Simulation summary

## zinc monoarsenide (space group No. 2), on the lattice of ZnP
mBEEF results
density of electronic states g(E) within roughly 0.2 eV on either side of the Fermi level: 0.055 states/eV per atom

## YPb₂SbO₆ (space group No. 12), +1.5% shear strain between [001] and [010]
r²SCAN results
theoretical direct band gap: 2.858 eV

## AuNi₂Zn (space group No. 119)
HISS results
theoretical E_g: 0.00 eV

## thortveitite (Sc2Si2O7) (space group C2/m), +2.4% biaxial strain in the (001) plane
PBEsol results
strain energy: 9.341 meV atom⁻¹
average of the two in-plane principal stresses (tension taken as positive): 5.350 GPa

## Rh₂CuSi (space group No. 123)
PBEsol+SOC results
remark: doubtful: it includes the strain energy of another functional's geometry
formation energy: -0.54 eV/atom

## HfTiSi (space group P-62m)
LDA results
formation energy: -0.81 eV/atom

## Ga₂Al₂BP₅ (space group No. 160), +0.5% biaxial strain in the (10-10) plane
PBEsol results
remark: doubtful
one-third of the trace of the high-frequency dielectric tensor: 9.785
n_avg (long-wavelength limit, mean over directions): 3.128

## HfZrSnSe₆ (space group No. 146)
HISS+SOC results
theoretical E_g: 0.78 eV

## aluminium monotelluride (space group No. 160)
LDA results
atomic volume: 30.0 A^3/atom

## Mg2ZnS3 (space group P63/mcm)
PBEsol results
remark: without LO-TO splitting
highest-frequency Γ mode without LO–TO splitting: 372 cm-1

## CdSnPAs (space group No. 24)
HSE06 results
theoretical E_g: 0.71 eV

## LuSeO3F (space group P21/m)
r²SCAN results
min. optical phonon freq. at Γ (imag. as negative): 47.36 cm-1